We ran DFT-r2SCAN on Ti₂CrRh (P4/mmm, no. 123) and found that its Fermi-level density of states is 0.56 per eV per atom.
We ran DFT-r2SCAN on Hf₅In₂Al (I4/mmm, no. 139) and found that its worst-axis resistivity scaling figure of merit ρ0 × λ is 31.1 ×10⁻¹⁶ Ω m².
When LiBaAlF6 (P21/c) is calculated with DFT-r2SCAN, the shear modulus is 23.8 GPa, the Young's modulus is 60.2 GPa, the negative ratio of transverse to axial strain is 0.26, the mass per unit volume is 4.12 g/cm^3, the bulk modulus (K) is 33.2 GPa and the universal anisotropy index A^U is 2.2.
When alpha-VO(SO₄) (P4/n, no. 85) is calculated with r2SCAN+U+rVV10, the conduction-band effective mass parallel to the ab plane is 3.5 m_e and the electron effective mass me* along the c direction is 1.1 m_e.
When CrN6H18I7 (C2/m) is calculated with r2SCAN+U+rVV10, the average Bader charge of Cr is 1.79 e, the average Bader charge of N is -1.20 e, the average Bader charge of H is 0.43 e and the average Bader charge of I is -0.32 e.
When RhTiF₆ (P1̄, no. 2) is calculated with r2SCAN+U, the shortest Ti–F bond length is 1.84 Å and the shortest Rh–F bond length is 2.03 Å.
We ran r2SCAN+rVV10 on C₂₈H₂₂Cl₄N₂Pt (P1̄, no. 2) and found that its 2p orbital population per C atom (occupied states) is 2.8, its normalized first moment of the occupied C 2p projected density of states about the VBM is -4.18 eV, its 3p orbital population per Cl atom (occupied states) is 5.4 and its normalized first moment of the occupied Cl 3p projected density of states about the VBM is -1.93 eV.
We ran r2SCAN+rVV10 on C19H12N2O2 (C2221) and found that its splitting of the top two valence bands is 0.00 eV.
When LaGeSi (Imma, no. 74) is calculated with DFT-r2SCAN, the C11 is 110 GPa, the C12 is 43.8 GPa, the C13 is 63.8 GPa, the C22 is 109 GPa, the C23 is 74.1 GPa and the C33 is 98.3 GPa.
We ran DFT-r2SCAN on Fe₂Ni₆Ga (C2/m, no. 12) and found that its bulk modulus B0 is 195 GPa.
When La₂ScMgO (P4/mmm, no. 123) is calculated with DFT-r2SCAN, the ε2^inter(3 eV) is 8.5 and the ε2^inter(5 eV) is 3.4.
We ran DFT-r2SCAN on Ag₆CrF₁₂ (R3̄, no. 148) and found that its d ln μ/d ln V of the magnetic moment μ is -0.42 and its bulk modulus (K) is 66.9 GPa.
When ilmenite-type CuVO₃ (R3̄, no. 148) is calculated with DFT-r2SCAN, the shear modulus is 37.9 GPa, the Young's modulus is 106 GPa, the negative ratio of transverse to axial strain is 0.40, the mass per unit volume is 5.47 g/cm^3, the bulk modulus (K) is 163 GPa and the universal anisotropy index A^U is 5.5.
When ZrMn4As2 (P42/mnm) is calculated with DFT-r2SCAN, the Zr 4d projected DOS at the Fermi level (states/eV per Zr atom) is 1.14, the Mn 3d projected DOS at the Fermi level (states/eV per Mn atom) is 0.82, the As 4s projected DOS at the Fermi level (states/eV per As atom) is 0.007 and the As 4p projected DOS at the Fermi level (states/eV per As atom) is 0.099.
When CaIr2Al2 (P4/mbm) is calculated with DFT-r2SCAN, the Ca 3d projected DOS at the Fermi level (states/eV per Ca atom) is 0.15, the Ir 5d projected DOS at the Fermi level (states/eV per Ir atom) is 0.29 and the Al 3p projected DOS at the Fermi level (states/eV per Al atom) is 0.20.
We ran r2SCAN+U on K₉Fe₂O₇ (P2₁3, no. 198) and found that its saturation magnetisation μ_0M_s is 0.32 T.
When TlBa₂Cu₂AmO₇ (Pmm2, no. 25) is calculated with r2SCAN+U, the formation energy is -2.03 eV/atom.
When Ti2Ir2In (P4/mbm) is calculated with DFT-r2SCAN, the shortest Ti–Ir bond length is 2.64 Å and the shortest Ir–In bond length is 2.91 Å.
When Ni₄CuAl₅ (P4/mmm, no. 123) is calculated with DFT-r2SCAN, the worst-axis resistivity scaling figure of merit ρ0 × λ is 11.5 ×10⁻¹⁶ Ω m².
When Sc₂ZrS (R3m, no. 160) is calculated with DFT-r2SCAN, the CIELAB lightness L* is 76, the CIE a* is 1, the b* value is 4 and the metric chroma C*ab is 4.
When CsRb₂OCl (Amm2, no. 38) is calculated with r2SCAN+rVV10 shifted to the HSE06 gap, the refractive index n (λ → ∞) is 1.68, the electronic contribution to the dielectric constant is 2.81, the real refractive index (589 nm) is 1.76, the static electronic birefringence is 0.057, the birefringence at a wavelength of 589 nm is 0.047 and the E_onset (direct absorption, α = 1/μm) is 2.08 eV.
When Sr₂InAs₂ (Cmc2₁, no. 36) is calculated with r2SCAN+rVV10, the Fermi-level density of states is 0.25 per eV per atom.
We ran DFT-r2SCAN on C15 LaRh2 (Fd-3m) and found that its computed bandgap is 0.00 eV. In the lab, it shows a band gap of 0 eV (a metal, no gap).
We ran DFT-r2SCAN on the 99Ru Mössbauer spectrum of V5Mn4Ru (P4/mmm) and found that its Ru isomer shift δ (vs. Ru metal) is 0.10 mm/s, its electric quadrupole interaction parameter eQV_zz for ruthenium is 0.20 mm/s, its zz component of the Ru electric-field-gradient tensor in its principal axis system is 2.54 ×10²¹ V/m² and its ruthenium electric field gradient (EFG) asymmetry parameter is 0.00.